Simulation summary

Task: estimate the r2SCAN+rVV10//rev-vdW-DF2 result for the reaction Al(N(CH3)2)I2* → AlI2* + N(CH3)2* on Al/Cu-terminated θ-CuAl2(101) (remark: this method puts whole depositions too far uphill).
Answer: ΔrE for separately adsorbed species 0.37 eV

Q: What does RPBE//r2SCAN+rVV10 give for the reaction Cl(g) + H* → HCl(g) (abstraction by a radical) at a surface Si atom on Si(111):H (1.15 nm² surface cell) (remark: not checked against measurements; other bonds change too)?
A: The energy of reaction ΔEr (reactants and products both separated) is -1.15 eV, the reaction energy ΔEr before product desorption, referenced to the separated reactants is -1.17 eV and the ΔE for desorption of the volatile product is 0.02 eV.

Q: What does rev-vdW-DF2//r2SCAN+rVV10 give for the etch step (*N)2(*NH)Si(NH2) + HF(g) + NH3(g) → (*N)2(*NH)SiF + NH3(g) + NH3(g) (HF replacing NH2, with NH3 as the proton's relay) on NH2/NH-terminated a-Si3N4 (4.3 NH2 nm⁻², 4.3 NH nm⁻²) (four-coordinate Si site, Si-N = 1.71/1.71/1.81/1.85 Å in the initial state, 1.71 Å bond dissociates, 1.16 nm² periodic cell) (remark: not checked against measurements; its edge-sharing tetrahedra may be unusually reactive; one patch of a glass that a learned potential made; one site of one small amorphous model; the surface is metastable, as it has a lower form)?
A: The energy of reaction for infinitely separated reactants and products is -0.89 eV, the reaction energy before product desorption (relative to isolated reactants) is -1.63 eV and the total desorption energy of the two gaseous products is 0.74 eV.

Task: estimate the optB88-vdW//rev-vdW-DF2 result for the reaction Al(N(CH3)2)3* + RuF5* → Al(N(CH3)2)3F* + RuF4* on Al/Ru-terminated RuAl(110) (remark: this method puts whole depositions too far uphill).
Answer: ΔrE for separately adsorbed species -1.49 eV

Task: estimate the rev-vdW-DF2 result for H transfer from adsorbed CH3OH to the surface, leaving adsorbed CH2OH, on Ir(111) already bearing 1.9 MeCp ligands per square nanometer (1.61 nm² surface supercell) (remark: not checked against measurements).
Answer: ΔrE for separately adsorbed species -0.12 eV

Task: estimate the rev-vdW-DF2//r2SCAN+rVV10 result for the reaction NH2* + H* → NH* + H2(g) (elimination from an adsorbed fragment; the group's H leaves with the other site's H) at two bonded surface atoms (Al-NH2 and N-H) on otherwise bare AlN(10-10) (surface cell area 1.23 nm²) (remark: not checked against measurements; other bonds change too; the initial surface has a lower form; the path's product lies well above the lowest; the surface rearranged as it relaxed).
Answer: ΔE to the non-interacting products (reaction energy) 4.21 eV and energy of reaction to the adsorbed products (desorption not included) 4.11 eV

Task: estimate the rev-vdW-DF2 result for the decomposition of Si3H8* to SiH3SiH2SiH2* + H* over Ni/Si-terminated NiSi(111) in the presence of preadsorbed atomic chlorine (6.9 atoms/nm²) (1.16 nm² surface supercell) (remark: not checked against measurements; an adsorbed state may be short-lived; the layer rearranges into a higher form than its reference, and a lower one may exist).
Answer: ΔrE for separately adsorbed species -0.15 eV

Task: estimate the RPBE//rev-vdW-DF2 result for the reaction CCCC(CF2)O* → CCCC(CF)O* + F* on Al/Cu-terminated η2-CuAl(001) (axes b < c < a) (remark: not checked against measurements; the surface itself rearranges).
Answer: ΔrE for separately adsorbed species -1.53 eV

Task: estimate the optB88-vdW//rev-vdW-DF2 result for splitting of CCHCHCC* into co-products CHCC* and CHC* on the (111) face of copper (remark: not checked against measurements).
Answer: ΔrE for separately adsorbed species 1.55 eV

Q: What does rev-vdW-DF2 give for hydrogen loss from adsorbed SiHCH3 (SiHCH3* → SiCH3* + H*) on the Mo/Si-terminated (110) slab of tetragonal MoSi2 (remark: not checked against measurements)?
A: The ΔrE for separately adsorbed species is 0.13 eV.

Task: estimate the rev-vdW-DF2 result for the reaction CH3CH2OH* → CH3CH2O* + H* on Rh(111) precovered with 1.9 (MeCp) per nm² (1.57 nm² cell) (remark: not checked against measurements).
Answer: ΔrE for separately adsorbed species -0.16 eV

Task: estimate the RPBE//rev-vdW-DF2 result for the reaction Al(CH3CH(CH2)CH3)(acac)* → Al(CH3CH(CH2)CH3)* + acac* on Al-terminated NiAl(100) (acac: acetylacetonate) (remark: this method puts whole depositions too far uphill).
Answer: ΔrE for separately adsorbed species -0.21 eV